Calculated properties

compound & system & functional & Ni-C bond length within the adsorbate [Å] & Ni-O bond length within the adsorbate [Å] \\
\hline
Ni(acac)2 adsorbed on Ni/Si-terminated NiSi(111) precovered with 3.9 I per nm² & 1.54 nm² cell, acac: acetylacetonate & rev-vdW-DF2 & 2.08 & 1.93 \\